Calculated properties

With r2SCAN meta-GGA, we obtain for BaZnO₂ (barium zinc oxide) (No. 62) a highest phonon frequency of 603 cm-1, a mean phonon frequency of 244 cm-1, a Debye temperature of the mean phonon frequency of 468 K, a widest phonon gap of 53 cm-1, a zero point energy of 45.3 meV/atom and an isochoric specific heat at 298 K of 0.369 J/(g K).
With r2SCAN+rVV10, we obtain for AgScSnSe₄ (No. 74) (remark: may be too low, without LO-TO splitting) a highest phonon frequency of 280 cm-1.